non-crystalline Ga-Zn oxide of metal composition Ga:Zn = 1:5, O atom (of a hydroxyl; neighbours Zn at 2.01 Å (which has 4 O), Zn at 2.05 Å (4 O), Zn at 2.16 Å (4 O); H at 1.002 Å; 1.0 Å from the defect) at interstitial H (charge +1; as a hydroxyl; nearest metals Zn at 2.3 Å, Zn at 2.3 Å, Zn at 2.4 Å, Zn at 2.6 Å and Zn at 2.9 Å), spectral broadening 1 eV, measured ZnO peak used as the energy calibration standard
functional: r2SCAN with half a core hole
remark: such values missed their lab check; a learned potential made the glass
rising-edge energy at 0.25 Mb in the O K-edge absorption spectrum: 533.72 eV
O K-edge absorption centroid position in the 528–548 eV window: 539.90 eV
photon energy of the 1st of 3 absorption maxima at the oxygen K edge: 536.0 eV
O K-edge XAS peak position (peak 2 of 3): 540.4 eV
hν at O K-edge XAS peak 3 of 3: 544.8 eV

amorphous InGaZnO_x (In/Ga/Zn molar ratio 3/1/1), O atom (neighbours Zn at 1.93 Å (which has 4 O), In at 2.08 Å (5 O), In at 2.09 Å (5 O)), undefected host, quenched structure no. 8, broadening width 1 eV, energies corrected to reproduce the experimental peak in ZnO
functional: LAK with a full core hole on r2SCAN geometries
remark: such values missed their lab check; a learned potential made the glass
rising-edge energy at 0.25 Mb in the O K-edge absorption spectrum: 531.29 eV
O K-edge absorption centroid position in the 528–548 eV window: 538.52 eV
photon energy of the 1st of 3 absorption maxima at the oxygen K edge: 533.2 eV
O K-edge XAS peak position (peak 2 of 3): 536.8 eV
hν at O K-edge XAS peak 3 of 3: 540.4 eV

amorphous InGaZnO_x (In/Ga/Zn molar ratio 3/1/2), O atom (neighbours Zn at 2.04 Å (which has 5 O), In at 2.06 Å (6 O), In at 2.13 Å (6 O), Ga at 2.25 Å (5 O)), undefected host, quenched structure no. 7, broadening width 1 eV, energies corrected to reproduce the experimental peak in ZnO
functional: r2SCAN with a full core hole
remark: such values missed their lab check; a learned potential made the glass
rising-edge energy at 0.25 Mb in the O K-edge absorption spectrum: 531.18 eV
O K-edge absorption centroid position in the 528–548 eV window: 538.59 eV
photon energy of the 1st of 4 absorption maxima at the oxygen K edge: 532.4 eV
O K-edge XAS peak position (peak 2 of 4): 534.6 eV
hν at O K-edge XAS peak 3 of 4: 537.8 eV
position of the 4th of 4 absorption peaks at the O K edge: 541.0 eV

amorphous Ga-Zn oxide (Ga:Zn = 2:1), O atom (neighbours Ga at 1.85 Å (which has 4 O), Ga at 1.86 Å (4 O), Zn at 1.99 Å (4 O)), defect-free, quenched sample 8, 1 eV broadening, energy scale calibrated to ZnO's measured peak
functional: LAK with a full core hole on r2SCAN geometries
remark: such values missed their lab check; a learned potential made the glass
rising-edge energy at 0.25 Mb in the O K-edge absorption spectrum: 532.33 eV
O K-edge absorption centroid position in the 528–548 eV window: 538.56 eV
photon energy of the 1st of 2 absorption maxima at the oxygen K edge: 534.0 eV
O K-edge XAS peak position (peak 2 of 2): 540.2 eV

amorphous In-Ga-Zn oxide (In:Ga:Zn = 2:1:1), O atom (of a hydroxyl; neighbours Zn at 2.06 Å (which has 4 O), In at 2.23 Å (5 O), In at 2.42 Å (6 O); H at 0.978 Å; 0.98 Å from the defect) at interstitial H (charge +1; as a hydroxyl; nearest metals Zn at 2.5 Å, In at 2.7 Å, In at 2.8 Å, In at 3.2 Å and In at 3.2 Å), 1 eV broadening, energy scale calibrated to ZnO's measured peak
functional: r2SCAN with half a core hole
remark: such values missed their lab check; a learned potential made the glass
rising-edge energy at 0.25 Mb in the O K-edge absorption spectrum: 533.13 eV
O K-edge absorption centroid position in the 528–548 eV window: 539.75 eV
photon energy of the 1st of 2 absorption maxima at the oxygen K edge: 538.5 eV
O K-edge XAS peak position (peak 2 of 2): 544.3 eV

am-In₂O₃, O atom (neighbours In at 2.00 Å (which has 5 O), In at 2.08 Å (6 O), In at 2.11 Å (5 O)), undefected host, quenched structure no. 7, broadening width 1 eV, energies corrected to reproduce the experimental peak in ZnO
functional: r2SCAN with a full core hole
remark: such values missed their lab check; a learned potential made the glass
rising-edge energy at 0.25 Mb in the O K-edge absorption spectrum: 531.40 eV
O K-edge absorption centroid position in the 528–548 eV window: 538.46 eV
photon energy of the 1st of 3 absorption maxima at the oxygen K edge: 532.8 eV
O K-edge XAS peak position (peak 2 of 3): 536.5 eV
hν at O K-edge XAS peak 3 of 3: 541.3 eV

amorphous InGaZnO_x (In/Ga/Zn molar ratio 1/3/2), O atom (neighbours Ga at 1.88 Å (which has 4 O), Ga at 2.00 Å (4 O), Zn at 2.12 Å (5 O), In at 2.29 Å (5 O)), undefected host, quenched structure no. 6, broadening width 1 eV, energies corrected to reproduce the experimental peak in ZnO
functional: LAK with a full core hole on r2SCAN geometries
remark: such values missed their lab check; a learned potential made the glass
rising-edge energy at 0.25 Mb in the O K-edge absorption spectrum: 532.49 eV
O K-edge absorption centroid position in the 528–548 eV window: 538.32 eV
photon energy of the 1st of 3 absorption maxima at the oxygen K edge: 534.1 eV
O K-edge XAS peak position (peak 2 of 3): 535.5 eV
hν at O K-edge XAS peak 3 of 3: 539.0 eV

amorphous InGaZnO_x (In/Ga/Zn molar ratio 1/4/1), O atom (neighbours Ga at 1.82 Å (which has 4 O), Ga at 1.85 Å (4 O), Zn at 2.02 Å (5 O)), undefected host, quenched structure no. 6, broadening width 1 eV, energies corrected to reproduce the experimental peak in ZnO
functional: LAK with a full core hole on r2SCAN geometries
remark: such values missed their lab check; a learned potential made the glass
rising-edge energy at 0.25 Mb in the O K-edge absorption spectrum: 532.53 eV
O K-edge absorption centroid position in the 528–548 eV window: 538.96 eV
photon energy of the 1st of 2 absorption maxima at the oxygen K edge: 534.4 eV
O K-edge XAS peak position (peak 2 of 2): 538.0 eV

a-InGaZnO₄ at a low density of 5.24 g/cm³, O atom (neighbours Zn at 1.87 Å (which has 4 O), In at 2.00 Å (4 O), In at 2.16 Å (6 O)), undefected host, quenched structure no. 7, broadening width 1 eV, energies corrected to reproduce the experimental peak in ZnO
functional: r2SCAN with half a core hole
remark: such values missed their lab check; a learned potential made the glass
rising-edge energy at 0.25 Mb in the O K-edge absorption spectrum: 530.66 eV
O K-edge absorption centroid position in the 528–548 eV window: 538.69 eV
photon energy of the 1st of 4 absorption maxima at the oxygen K edge: 531.8 eV
O K-edge XAS peak position (peak 2 of 4): 534.9 eV
hν at O K-edge XAS peak 3 of 4: 538.7 eV
position of the 4th of 4 absorption peaks at the O K edge: 545.0 eV

non-crystalline Ga-Zn oxide of metal composition Ga:Zn = 1:2, O atom (neighbours Ga at 1.89 Å (which has 4 O), Ga at 1.92 Å (4 O), Zn at 2.04 Å (4 O), Zn at 2.06 Å (4 O)), undefected host, quenched structure no. 3, broadening width 1 eV, energies corrected to reproduce the experimental peak in ZnO
functional: r2SCAN with a full core hole
remark: such values missed their lab check; a learned potential made the glass
rising-edge energy at 0.25 Mb in the O K-edge absorption spectrum: 533.16 eV
O K-edge absorption centroid position in the 528–548 eV window: 538.68 eV
X-ray energy at which the O K-edge absorption has its only peak: 536.0 eV

non-crystalline Ga-Zn oxide of metal composition Ga:Zn = 5:1, O atom (neighbours Ga at 1.80 Å (which has 4 O), Ga at 1.87 Å (4 O), Ga at 2.17 Å (5 O)), undefected host, quenched structure no. 5, broadening width 1 eV, energies corrected to reproduce the experimental peak in ZnO
functional: LAK with a full core hole on r2SCAN geometries
remark: such values missed their lab check; a learned potential made the glass
rising-edge energy at 0.25 Mb in the O K-edge absorption spectrum: 532.22 eV
O K-edge absorption centroid position in the 528–548 eV window: 538.83 eV
photon energy of the 1st of 4 absorption maxima at the oxygen K edge: 534.5 eV
O K-edge XAS peak position (peak 2 of 4): 537.2 eV
hν at O K-edge XAS peak 3 of 4: 538.8 eV
position of the 4th of 4 absorption peaks at the O K edge: 545.6 eV

amorphous InGaZnO_x (In/Ga/Zn molar ratio 4/1/1), random O atom, no defects
functional: r2SCAN with a full core hole
remark: such values missed their lab check; a learned potential made the glass
photon energy at which the O K-edge cross-section first reaches 0.25 Mb, averaged over the 3 sites bonded to 2 In and 2 Zn (1 eV broadening, calibrated to the measured ZnO peak): 532.06 eV
6-site average of the K-shell photoabsorption threshold Eth of O in 3-fold In coordination (0.25 Mb crossing, 1 eV smearing, calibrated to the experimental ZnO peak position): 531.21 eV
photon energy at which the O K-edge cross-section first reaches 0.25 Mb, averaged over the 4 sites bonded to 3 In and 1 Ga (1 eV broadening, calibrated to the measured ZnO peak): 532.03 eV
photon energy at which the O K-edge cross-section first reaches 0.25 Mb, averaged over the 12 sites bonded to 3 In and 1 Zn (1 eV broadening, calibrated to the measured ZnO peak): 531.68 eV
8-site average of the K-shell photoabsorption threshold Eth of O in 4-fold In coordination (0.25 Mb crossing, 1 eV smearing, calibrated to the experimental ZnO peak position): 531.49 eV
site-averaged O K-edge XANES onset energy (3 sites with 1 In, 1 Ga, and 1 Zn nearest neighbors, 0.25 Mb cross-section criterion, 1 eV broadening, energy scale aligned with the measured ZnO peak): 532.25 eV

non-crystalline In-Ga oxide of metal composition In:Ga = 1:1, O atom (neighbours Ga at 1.80 Å (which has 4 O), In at 2.05 Å (5 O), In at 2.21 Å (6 O)), undefected host, quenched structure no. 8, broadening width 1 eV, energies corrected to reproduce the experimental peak in ZnO
functional: r2SCAN with half a core hole
remark: such values missed their lab check; a learned potential made the glass
rising-edge energy at 0.25 Mb in the O K-edge absorption spectrum: 531.97 eV
O K-edge absorption centroid position in the 528–548 eV window: 539.04 eV
photon energy of the 1st of 4 absorption maxima at the oxygen K edge: 534.1 eV
O K-edge XAS peak position (peak 2 of 4): 535.8 eV
hν at O K-edge XAS peak 3 of 4: 537.7 eV
position of the 4th of 4 absorption peaks at the O K edge: 540.0 eV

amorphous InGaZnO_x (In/Ga/Zn molar ratio 2/1/3), O atom (of a hydroxyl; neighbours Zn at 2.01 Å (which has 4 O), Ga at 2.19 Å (5 O), In at 2.21 Å (6 O); H at 0.980 Å; 0.98 Å from the defect) at interstitial H (charge +1; as a hydroxyl; nearest metals Zn at 2.3 Å, In at 2.3 Å, Zn at 2.4 Å, Ga at 2.7 Å and Zn at 3.0 Å), spectral broadening 1 eV, measured ZnO peak used as the energy calibration standard
functional: LAK with a full core hole on r2SCAN geometries
remark: such values missed their lab check; a learned potential made the glass
rising-edge energy at 0.25 Mb in the O K-edge absorption spectrum: 533.32 eV
O K-edge absorption centroid position in the 528–548 eV window: 539.59 eV
photon energy of the 1st of 4 absorption maxima at the oxygen K edge: 535.1 eV
O K-edge XAS peak position (peak 2 of 4): 536.3 eV
hν at O K-edge XAS peak 3 of 4: 540.3 eV
position of the 4th of 4 absorption peaks at the O K edge: 545.2 eV

amorphous InGaZnO_x (In/Ga/Zn molar ratio 3/2/1), O atom (neighbours Ga at 1.88 Å (which has 4 O), Ga at 2.02 Å (5 O), In at 2.28 Å (6 O), In at 2.49 Å (6 O)), undefected host, quenched structure no. 3, broadening width 1 eV, energies corrected to reproduce the experimental peak in ZnO
functional: LAK with a full core hole on r2SCAN geometries
remark: such values missed their lab check; a learned potential made the glass
rising-edge energy at 0.25 Mb in the O K-edge absorption spectrum: 531.98 eV
O K-edge absorption centroid position in the 528–548 eV window: 538.06 eV
photon energy of the 1st of 2 absorption maxima at the oxygen K edge: 534.1 eV
O K-edge XAS peak position (peak 2 of 2): 540.0 eV

non-crystalline In-Ga oxide of metal composition In:Ga = 1:5, O atom (neighbours Ga at 1.81 Å (which has 4 O), Ga at 2.03 Å (6 O), Ga at 2.05 Å (5 O), Ga at 2.19 Å (5 O); 2.34 Å from the defect) at an O vacancy (charge +2; the missing O was bonded to 3 Ga; nearest metals Ga at 2.1 Å, Ga at 2.5 Å, Ga at 2.8 Å, Ga at 3.1 Å and Ga at 3.2 Å), spectral broadening 1 eV, measured ZnO peak used as the energy calibration standard
functional: r2SCAN with half a core hole
remark: such values missed their lab check; a learned potential made the glass
rising-edge energy at 0.25 Mb in the O K-edge absorption spectrum: 532.60 eV
O K-edge absorption centroid position in the 528–548 eV window: 539.34 eV
photon energy of the 1st of 2 absorption maxima at the oxygen K edge: 534.8 eV
O K-edge XAS peak position (peak 2 of 2): 541.9 eV

amorphous Ga2O3, O atom (of a hydroxyl; neighbours Ga at 1.96 Å (which has 5 O), Ga at 2.05 Å (6 O), Ga at 2.14 Å (5 O); H at 0.992 Å; 0.99 Å from the defect) at interstitial H (charge +1; as a hydroxyl; nearest metals Ga at 2.4 Å, Ga at 2.4 Å, Ga at 2.5 Å, Ga at 2.5 Å and Ga at 2.6 Å), 1 eV broadening, energy scale calibrated to ZnO's measured peak
functional: LAK with a full core hole on r2SCAN geometries
remark: such values missed their lab check; a learned potential made the glass
rising-edge energy at 0.25 Mb in the O K-edge absorption spectrum: 534.44 eV
O K-edge absorption centroid position in the 528–548 eV window: 540.04 eV
photon energy of the 1st of 3 absorption maxima at the oxygen K edge: 537.9 eV
O K-edge XAS peak position (peak 2 of 3): 541.1 eV
hν at O K-edge XAS peak 3 of 3: 544.9 eV

amorphous InGaZnO_x (In/Ga/Zn molar ratio 2/3/1), O atom (of those within 4 Å) whose 1s level changes most at an O vacancy (charge +2)
functional: r2SCAN with half a core hole
remark: such values missed their lab check; a learned potential made the glass; some sites include a lasting rearrangement of the glass
O K-edge XAS onset energy averaged over 36 sites (at a cross section of 0.25 Mb, broadened by 1 eV, aligned to the experimental ZnO peak): 531.91 eV
min E_onset of the O K edge (36 sites, σ_abs = 0.25 Mb, broadening 1 eV, aligned to exp. ZnO peak): 530.55 eV
highest site-resolved O K-edge NEXAFS onset (36 sites, threshold of 0.25 Mb, spectra broadened by 1 eV and calibrated to the experimental peak of ZnO): 532.96 eV
standard deviation (1σ) of the O K-edge absorption onset over 36 sites: 0.54 eV
photon energy at which the O K-edge cross-section first reaches 0.25 Mb, averaged over the 8 sites bonded to 2 In and 1 Ga (1 eV broadening, calibrated to the measured ZnO peak): 531.54 eV
site-averaged O K-edge XANES onset energy (5 sites with 2 In, 1 Ga, and 1 Zn nearest neighbors, 0.25 Mb cross-section criterion, 1 eV broadening, energy scale aligned with the measured ZnO peak): 531.65 eV

amorphous In-Ga-Zn oxide (In:Ga:Zn = 5:1:3), O atom (neighbours Ga at 1.79 Å (which has 4 O), Zn at 1.92 Å (5 O), In at 2.20 Å (6 O)), defect-free, quenched sample 5, 1 eV broadening, energy scale calibrated to ZnO's measured peak
functional: r2SCAN with half a core hole
remark: such values missed their lab check; a learned potential made the glass
rising-edge energy at 0.25 Mb in the O K-edge absorption spectrum: 532.18 eV
O K-edge absorption centroid position in the 528–548 eV window: 538.79 eV
photon energy of the 1st of 2 absorption maxima at the oxygen K edge: 535.0 eV
O K-edge XAS peak position (peak 2 of 2): 538.8 eV

non-crystalline In-Ga oxide of metal composition In:Ga = 1:2, O atom (neighbours Ga at 1.82 Å (which has 4 O), In at 2.11 Å (6 O), In at 2.14 Å (6 O); 3.88 Å from the defect) at an O vacancy (charge 0; the missing O was bonded to 1 In and 2 Ga; nearest metals Ga at 1.6 Å, Ga at 1.8 Å, In at 2.2 Å, Ga at 3.2 Å and Ga at 3.5 Å), spectral broadening 1 eV, measured ZnO peak used as the energy calibration standard
functional: r2SCAN with half a core hole
remark: such values missed their lab check; a learned potential made the glass
rising-edge energy at 0.25 Mb in the O K-edge absorption spectrum: 531.89 eV
O K-edge absorption centroid position in the 528–548 eV window: 538.86 eV
photon energy of the 1st of 4 absorption maxima at the oxygen K edge: 534.2 eV
O K-edge XAS peak position (peak 2 of 4): 535.7 eV
hν at O K-edge XAS peak 3 of 4: 539.2 eV
position of the 4th of 4 absorption peaks at the O K edge: 543.2 eV

amorphous In-Zn oxide (In:Zn = 1:1), O atom (neighbours Zn at 1.96 Å (which has 4 O), In at 2.11 Å (5 O), In at 2.17 Å (4 O), In at 2.37 Å (6 O); 2.52 Å from the defect) at an O vacancy (charge +2; the missing O was bonded to 4 In; nearest metals In at 2.2 Å, In at 2.3 Å, In at 2.4 Å, In at 2.8 Å and Zn at 3.2 Å), 1 eV broadening, energy scale calibrated to ZnO's measured peak
functional: r2SCAN with half a core hole
remark: such values missed their lab check; a learned potential made the glass
rising-edge energy at 0.25 Mb in the O K-edge absorption spectrum: 531.33 eV
O K-edge absorption centroid position in the 528–548 eV window: 537.97 eV
photon energy of the 1st of 3 absorption maxima at the oxygen K edge: 533.7 eV
O K-edge XAS peak position (peak 2 of 3): 536.4 eV
hν at O K-edge XAS peak 3 of 3: 540.2 eV

amorphous InGaZnO_x (In/Ga/Zn molar ratio 1/1/2), O atom (neighbours Ga at 1.91 Å (which has 3 O), Zn at 2.11 Å (4 O), In at 2.12 Å (5 O), In at 2.31 Å (6 O); 2.36 Å from the defect) at an O vacancy (charge 0; the missing O was bonded to 1 In, 1 Ga and 1 Zn; nearest metals Ga at 1.4 Å, In at 1.8 Å, Zn at 2.4 Å, Zn at 3.2 Å and Zn at 3.3 Å), spectral broadening 1 eV, measured ZnO peak used as the energy calibration standard
functional: r2SCAN with a full core hole
remark: such values missed their lab check; a learned potential made the glass
rising-edge energy at 0.25 Mb in the O K-edge absorption spectrum: 531.35 eV
O K-edge absorption centroid position in the 528–548 eV window: 538.64 eV
photon energy of the 1st of 3 absorption maxima at the oxygen K edge: 532.6 eV
O K-edge XAS peak position (peak 2 of 3): 536.9 eV
hν at O K-edge XAS peak 3 of 3: 538.8 eV

non-crystalline In-Zn oxide of metal composition In:Zn = 1:5, O atom (neighbours Zn at 1.88 Å (which has 4 O), Zn at 1.99 Å (5 O), Zn at 2.03 Å (5 O), Zn at 2.13 Å (5 O)), undefected host, quenched structure no. 4, broadening width 1 eV, energies corrected to reproduce the experimental peak in ZnO
functional: r2SCAN with a full core hole
remark: such values missed their lab check; a learned potential made the glass
rising-edge energy at 0.25 Mb in the O K-edge absorption spectrum: 531.54 eV
O K-edge absorption centroid position in the 528–548 eV window: 538.64 eV
photon energy of the 1st of 3 absorption maxima at the oxygen K edge: 534.7 eV
O K-edge XAS peak position (peak 2 of 3): 537.2 eV
hν at O K-edge XAS peak 3 of 3: 539.5 eV

amorphous InGaZnO_x (In/Ga/Zn molar ratio 5/1/6), O atom (neighbours Ga at 1.90 Å (which has 4 O), Zn at 2.01 Å (4 O), In at 2.08 Å (5 O), Zn at 2.18 Å (5 O)), undefected host, quenched structure no. 5, broadening width 1 eV, energies corrected to reproduce the experimental peak in ZnO
functional: r2SCAN with a full core hole
remark: such values missed their lab check; a learned potential made the glass
rising-edge energy at 0.25 Mb in the O K-edge absorption spectrum: 532.07 eV
O K-edge absorption centroid position in the 528–548 eV window: 538.46 eV
photon energy of the 1st of 2 absorption maxima at the oxygen K edge: 535.2 eV
O K-edge XAS peak position (peak 2 of 2): 540.3 eV

non-crystalline In-Zn oxide of metal composition In:Zn = 1:2, hydroxyl's O at interstitial H (charge +1)
functional: LAK with a full core hole on r2SCAN geometries
remark: such values missed their lab check; a learned potential made the glass; some sites aren't minima in HSE06; some sites include a lasting rearrangement of the glass
photon energy at which the O K-edge cross-section first reaches 0.25 Mb, averaged over the 9 sites bonded to 1 In and 2 Zn (1 eV broadening, calibrated to the measured ZnO peak): 533.38 eV
6-site average of the K-shell photoabsorption threshold Eth of O in 3-fold Zn coordination (0.25 Mb crossing, 1 eV smearing, calibrated to the experimental ZnO peak position): 533.58 eV
normalized first moment of the O K-edge absorption spectrum over 528–548 eV (1 eV broadening, calibrated to the measured ZnO peak, 27-site average): 539.45 eV
lowest O K-edge XAS centroid among 27 sites (528–548 eV window, 1 eV broadening, aligned to the experimental peak of ZnO): 539.07 eV
spectral centre of mass of the O K-edge absorption (528 to 548 eV, 1 eV smearing, calibrated using the measured peak of ZnO, maximum among 27 sites): 539.95 eV
1σ spread of the O K-edge absorption centroid over 27 sites: 0.26 eV

amorphous Ga-Zn oxide (Ga:Zn = 1:1), O atom (neighbours Ga at 1.83 Å (which has 4 O), Ga at 1.85 Å (4 O), Zn at 2.05 Å (4 O)), defect-free, quenched sample 3, 1 eV broadening, energy scale calibrated to ZnO's measured peak
functional: r2SCAN with half a core hole
remark: such values missed their lab check; a learned potential made the glass
rising-edge energy at 0.25 Mb in the O K-edge absorption spectrum: 532.81 eV
O K-edge absorption centroid position in the 528–548 eV window: 539.18 eV
photon energy of the 1st of 2 absorption maxima at the oxygen K edge: 536.1 eV
O K-edge XAS peak position (peak 2 of 2): 538.0 eV

non-crystalline In-Ga oxide of metal composition In:Ga = 2:1, O atom (neighbours Ga at 2.13 Å (which has 6 O), In at 2.14 Å (6 O), In at 2.18 Å (7 O), In at 2.23 Å (6 O)), undefected host, quenched structure no. 2, broadening width 1 eV, energies corrected to reproduce the experimental peak in ZnO
functional: LAK with a full core hole on r2SCAN geometries
remark: such values missed their lab check; a learned potential made the glass
rising-edge energy at 0.25 Mb in the O K-edge absorption spectrum: 531.73 eV
O K-edge absorption centroid position in the 528–548 eV window: 538.39 eV
photon energy of the 1st of 3 absorption maxima at the oxygen K edge: 533.5 eV
O K-edge XAS peak position (peak 2 of 3): 538.6 eV
hν at O K-edge XAS peak 3 of 3: 540.2 eV

amorphous InGaZnO_x (In/Ga/Zn molar ratio 10/1/1), O atom (of a hydroxyl; neighbours In at 2.25 Å (which has 6 O), In at 2.27 Å (6 O), In at 2.28 Å (6 O); H at 0.983 Å; 0.98 Å from the defect) at interstitial H (charge +1; as a hydroxyl; nearest metals In at 2.8 Å, In at 2.9 Å, In at 2.9 Å, In at 3.0 Å and In at 3.0 Å), spectral broadening 1 eV, measured ZnO peak used as the energy calibration standard
functional: r2SCAN with half a core hole
remark: such values missed their lab check; a learned potential made the glass; includes a lasting rearrangement of the glass
rising-edge energy at 0.25 Mb in the O K-edge absorption spectrum: 533.30 eV
O K-edge absorption centroid position in the 528–548 eV window: 540.04 eV
photon energy of the 1st of 3 absorption maxima at the oxygen K edge: 534.8 eV
O K-edge XAS peak position (peak 2 of 3): 539.4 eV
hν at O K-edge XAS peak 3 of 3: 543.0 eV

non-crystalline In-Zn oxide of metal composition In:Zn = 1:3, O atom (neighbours Zn at 2.01 Å (which has 4 O), Zn at 2.05 Å (4 O), Zn at 2.06 Å (4 O), In at 2.18 Å (5 O)), undefected host, quenched structure no. 5, broadening width 1 eV, energies corrected to reproduce the experimental peak in ZnO
functional: r2SCAN with a full core hole
remark: such values missed their lab check; a learned potential made the glass
rising-edge energy at 0.25 Mb in the O K-edge absorption spectrum: 531.63 eV
O K-edge absorption centroid position in the 528–548 eV window: 538.48 eV
photon energy of the 1st of 3 absorption maxima at the oxygen K edge: 533.8 eV
O K-edge XAS peak position (peak 2 of 3): 538.9 eV
hν at O K-edge XAS peak 3 of 3: 544.0 eV

amorphous In-Ga-Zn oxide (In:Ga:Zn = 2:2:1), O atom (neighbours Ga at 1.95 Å (which has 5 O), Zn at 2.09 Å (5 O), In at 2.11 Å (5 O), In at 2.15 Å (6 O)), defect-free, quenched sample 6, 1 eV broadening, energy scale calibrated to ZnO's measured peak
functional: r2SCAN with half a core hole
remark: such values missed their lab check; a learned potential made the glass
rising-edge energy at 0.25 Mb in the O K-edge absorption spectrum: 532.23 eV
O K-edge absorption centroid position in the 528–548 eV window: 538.97 eV
photon energy of the 1st of 2 absorption maxima at the oxygen K edge: 535.7 eV
O K-edge XAS peak position (peak 2 of 2): 539.7 eV

amorphous InGaZnO_x (In/Ga/Zn molar ratio 1/3/6), O atom (neighbours Ga at 1.81 Å (which has 4 O), Zn at 1.96 Å (5 O), In at 2.11 Å (6 O)), undefected host, quenched structure no. 6, broadening width 1 eV, energies corrected to reproduce the experimental peak in ZnO
functional: LAK with a full core hole on r2SCAN geometries
remark: such values missed their lab check; a learned potential made the glass
rising-edge energy at 0.25 Mb in the O K-edge absorption spectrum: 532.11 eV
O K-edge absorption centroid position in the 528–548 eV window: 538.33 eV
photon energy of the 1st of 3 absorption maxima at the oxygen K edge: 534.7 eV
O K-edge XAS peak position (peak 2 of 3): 539.6 eV
hν at O K-edge XAS peak 3 of 3: 544.9 eV

amorphous In-Ga oxide (In:Ga = 3:1), O atom (neighbours Ga at 1.91 Å (which has 4 O), Ga at 2.06 Å (5 O), In at 2.24 Å (6 O), In at 2.30 Å (5 O); 2.44 Å from the defect) at an O vacancy (charge 0; the missing O was bonded to 2 In and 1 Ga; nearest metals In at 1.9 Å, In at 2.1 Å, Ga at 2.1 Å, In at 3.4 Å and In at 3.5 Å), 1 eV broadening, energy scale calibrated to ZnO's measured peak
functional: r2SCAN with a full core hole
remark: such values missed their lab check; a learned potential made the glass; it may ionize in a larger cell
rising-edge energy at 0.25 Mb in the O K-edge absorption spectrum: 531.45 eV
O K-edge absorption centroid position in the 528–548 eV window: 538.48 eV
photon energy of the 1st of 5 absorption maxima at the oxygen K edge: 533.3 eV
O K-edge XAS peak position (peak 2 of 5): 536.4 eV
hν at O K-edge XAS peak 3 of 5: 539.5 eV
position of the 4th of 5 absorption peaks at the O K edge: 542.4 eV